BaBi2OF10 [P1], no spin / r2SCAN+rVV10 / density: 6.10 g/cm³ / cohesive energy: 3.81 eV/atom
Ba4CoOs2O12 [R-3m, No. 166] / r2SCAN meta-GGA / density: 7.60 g/cm³ / energy above competing phases: -2 meV/atom / cohesive energy: 5.44 eV/atom / states at Fermi level: 0.33 per eV per atom
cubic BAs [F-43m] / r2SCAN meta-GGA / density: 5.20 g/cm³ / energy above competing phases: 19 meV/atom / cohesive energy: 4.63 eV/atom; vs measured: density 5.22 g/cm³
BSF [P63mc, No. 186] / r2SCAN+rVV10 / density: 2.52 g/cm³ / energy above competing phases: -9 meV/atom / cohesive energy: 5.04 eV/atom